DFT results

[r2SCAN] ordered Sn0.5Ge0.5As (No. 122) (remark: doubtful: it relaxed to a cell whose proportions differ from the given one's by over 8%): lowest optical phonon frequency at Γ (imaginary shown as negative) = 50.96 cm^-1
[MS-PBEl] Sr2CuGa3 (No. 187): density of electronic states g(E) within roughly 0.2 eV on either side of the Fermi level = 0.708 states/eV per atom
[HSE06] YTa2Si2C (No. 123) (remark: doubtful: it includes the strain energy of another functional's geometry): enthalpy of formation = -0.63 eV per atom
[PET-OMAD-S (machine-learned potential)] HfPdAgCd (No. 216) (remark: without LO-TO splitting): maximum zone-center phonon frequency (no LO-TO splitting) = 155 cm^-1
[r2SCAN+D3(BJ)] Ba2Ga2O5 (C2/m): enthalpy of formation = -2.51 eV per atom
[PBEsol] W2NbIr (No. 131): enthalpy of formation = -0.16 eV per atom
[PBEsol] EuVNiAs2 (No. 119): bulk modulus B0 = 80 GPa
[r2SCAN] HfTiAg (No. 129) (remark: without LO-TO splitting): maximum zone-center phonon frequency (no LO-TO splitting) = 281 cm^-1